Simulation summary

r2SCAN+rVV10 predicts that monolayer Ga2SeTe2 in the α-In2Se3 structure with atomic sequence Te–Ga–Se–Ga–Te from bottom to top (optimized from a polar initial structure, lower metal tetrahedrally and upper metal octahedrally coordinated) (remark: not checked against measurements; the polar form has no barrier to reversal; another form is lower than the polar one) has a Ga-Se distance for Ga with 4 neighbors of 2.33 angstrom, a Ga-Te distance for Ga with 4 neighbors of 2.65 angstrom, a Ga-Te distance for Ga with 6 neighbors of 2.71 angstrom and a Ga-Se distance for Ga with 6 neighbors of 2.80 angstrom.